Simulation summary

| Compound | Space group | Case | Theory | Remark | Result |
|---|---|---|---|---|---|
| amorphous 2:3:1 indium-gallium-zinc oxide | - | In atom (bonded to 6 O; 3.89 Å from the defect) at an O vacancy holding one H (charge +1; as H on metal; the missing O was bonded to 2 Ga and 1 Zn; nearest metals Ga at 1.7 Å, Zn at 2.2 Å, Ga at 2.2 Å, Zn at 2.8 Å and Ga at 3.2 Å) | HSE06 on r2SCAN geometries | such values missed their lab check, which had only other elements; a learned potential made the glass; includes a lasting rearrangement of the glass | ¹¹⁵In nuclear quadrupole coupling constant (C_Q) 132 MHz |
| CH3OH* dissociation to CH3* + OH* on Mo(110) with 2.3 acac/nm² preadsorbed | - | 1.75 nm² cell, acac: acetylacetonate | harmonic transition-state theory on r2SCAN+rVV10//rev-vdW-DF2 | the same calculation in rev-vdW-DF2 missed its lab check on clean surfaces' barriers; the layer rearranges into a lower form than its reference; the layer has a lower arrangement that the search missed; the barrier may be too low, as DFT didn't follow the whole path | common logarithm of the rate constant of the back reaction in s⁻¹ per site, at 300 °C and unit coverages -11.8 |
| ScAl | Pm-3m | interstitial S, under 1 bar of S2, if no compound forms | RPBE on rescaled r2SCAN geometries | not checked against measurements; beyond the dilute limit, so only a formal value | log10 of the equilibrium concentration of dissolved S in atoms per host atom at 100 °C 3.8; log10 of the equilibrium concentration of dissolved S in atoms per host atom at 400 °C -0.1; log10 of the equilibrium concentration of dissolved S in atoms per host atom at 800 °C -1.9 |
| gaseous SbCl3(thf) | - | name: trichloro(tetrahydrofuran)antimony | ωB97M-V without VV10//ωB97X-D3(BJ) | - | molecular dipole moment 5.25 D |
| the reactant complex of the gas-phase ligand exchange MoO2(acac)2 + SiH2I2 → MoO2(acac)I + SiH2IOC(CH3)(CHC(CH3)(O)) | - | singlet; acac: acetylacetonate | ωB97X-D3(BJ) | - | S − ΣS(free reactants) at 298 K, 1 bar -173.7 J/(mol K); sum of Hirshfeld charges on the atoms of the first reactant 0.07 e |
| 4H-silicon carbide | - | molybdenum incorporated on the silicon sublattice (Mo_Si), 4H polytype, charge 0, spin 1, on the quasi-cubic site of Si, about C3v symmetry, nucleus: C with 4 Si at 1.88 to 1.89 Å, 4.86 Å from the atom with the most spin, mean of 3 alike | r2SCAN on HSE06 geometries | in a test radical the isotropic part was over 25% off the all-electron value | isotropic ¹³C hyperfine coupling constant 1.76 MHz; axial component b of the carbon-13 hyperfine tensor (A∥ = a + 2b) 0.35 MHz |
| interstitial H near the interface of pseudomorphic Ge on Si(001) | - | interface 1, 5.8 Å deep in Ge, 2 bonded Ge neighbours when charged +1, 1 when charged -1 | HSE06 hybrid DFT | one site in one model; a charge may be bound only by the small cell; this method missed its lab check | disproportionation energy U_eff for 2 D^q → D^(q+1) + D^(q−1), q = 0 -0.49 eV |
| surface reaction cyclo[C(CH2O)CHCHCHCH](ads) → cyclo[C(CH2)CHCHCHCH](ads) + O(ads) on Rh(100) | - | - | rev-vdW-DF2 | not checked against measurements | energy change of the surface reaction, each species adsorbed on its own -0.32 eV |
| reaction SiH3N(CH3)2* → N(CH3)2* + SiH3* on Si-terminated PtSi(011) (axes b < a < c) precovered with 3.8 CH3 per nm² | - | cell cross-section 1.58 nm^2 | harmonic transition-state theory on optB88-vdW//rev-vdW-DF2 | the same calculation in rev-vdW-DF2 missed its lab check on clean surfaces' barriers; any barrier to entering the layer is left out; may be too fast, as any rise to the separated fragments isn't counted | log10(reaction probability per collision from the gas) at 300 °C, site blocking by the layer ignored -0.6 |
| clean (0001) surface of β-Si3N4 | - | Si atom (in F3Si; bonded to 3 F, and to N of the surface) of reacted SiF4 (split into F3Si (on N and Si) and F (on Si)), coverage = 0.67/nm2 | r2SCAN ΔSCF on r2SCAN+rVV10 geometries | its lab check passed, but had no case like this; the surface is metastable, as it has a lower form; other products may be lower | Si 2p3/2 binding energy (referenced to the vacuum level of the adsorbate-free surface, calibrated to one measured line) 110.38 eV; ΔBE(Si 2p3/2) vs. the substrate peak 3.57 eV; initial-state component of the Si 2p3/2 binding energy shift with respect to the substrate line 2.48 eV; final-state contribution to the Si 2p3/2 core-level shift relative to the substrate peak 1.09 eV |
| amorphous Ga-Zn oxide (Ga:Zn = 2:1) | - | Ga atom (with a share of the trapped electrons; neighbours O at 1.88, 1.89, 2.17 and 2.28 Å; nearest metal Zn at 2.30 Å; 2.79 Å from the defect) at an O vacancy holding one H (charge -1; as H on metal; the missing O was bonded to 3 Ga; nearest metals Ga at 1.5 Å, Ga at 2.0 Å, Zn at 2.7 Å, Ga at 2.8 Å and Zn at 3.4 Å) | r2SCAN meta-GGA | a learned potential made the glass; metals trap two of the electrons | sphere-projected s population difference for the same atom (defective minus defect-free) 0.12 |
| amorphous 1:2:1 indium-gallium-zinc oxide | - | Zn atom (bonded to 5 O; 3.45 Å from the defect) at an O vacancy (charge +2; the missing O was bonded to 1 In and 2 Ga; nearest metals Ga at 2.0 Å, In at 2.4 Å, Ga at 3.0 Å, Ga at 3.1 Å and Ga at 3.2 Å) | HSE06 on r2SCAN geometries | such values missed their lab check; a learned potential made the glass | ⁶⁷Zn quadrupolar coupling constant C_Q 14.5 MHz |
| SiBr2I* → SiBr2* + I* on the Si/Ti-terminated C54-TiSi2(131) surface (lattice parameters a < b < c) | - | - | harmonic transition-state theory on r2SCAN+rVV10//rev-vdW-DF2 | the same calculation in rev-vdW-DF2 missed its lab check on barriers; a reactant or product has no intact minimum | base-10 logarithm of the forward reaction rate constant in s⁻¹ at 200 °C 12.0; base-10 logarithm of the forward reaction rate constant in s⁻¹ at 300 °C 12.1; base-10 logarithm of the forward reaction rate constant in s⁻¹ at 400 °C 12.1 |
| monoclinic zirconia | - | selenium incorporated on the oxygen sublattice (Se_O), charge +1, spin 1/2, on the O site with 3 Zr at a mean 2.09 Å, about C1 symmetry, nucleus: O with 3 Zr at 2.06 to 2.27 Å, 2.42 Å from the atom with the most spin | r2SCAN on HSE06 geometries | this charge is never the stable one | ¹⁷O quadrupole coupling constant -2.19 MHz; Voronoi atomic spin population ρ 0.219 electrons |
| a single Sn adatom at an A step (with a square microfacet) of Zn(0001) | - | - | transition-state theory on r2SCAN+rVV10 | this method missed its lab check on barriers; the prefactor is assumed, and may be tenfold off; only a scale, as the barrier is under 3 kT | exchange rate per path for step descent at 25 °C 5.8e+11 s⁻¹; exchange rate per path for step descent at 100 °C 7.5e+11 s⁻¹; exchange rate per path for step descent at 250 °C 1e+12 s⁻¹; exchange rate per path for step descent at 400 °C 1.2e+12 s⁻¹ |
| W (tungsten) | Im-3m | ordered Nb-for-W substitution (1 per 16 W sites), charge-neutral W15Nb cell with Pm-3m symmetry, uniaxial tensile loading along [100], all other stress components relaxed to zero | RPBE | not checked against measurements; earlier instabilities weren't tested | tensile σ_ideal (first true-stress peak) 27.8 GPa; nominal tensile strain at the stress maximum 15 % |